HSE06 gives M-YNbO4 an average nearest-neighbor distance around Y (CN = 8) of 2.356 Å.